NbMoWCrN2 (P4mm) / PBEsol+DMFT / theoretical band gap: 0.00 eV
orthorhombic ZnSn$_3$O$_4$ (Amm2), 2D slab, 2 layers / LDA (remark: doubtful) / ionisation energy: 4.65 eV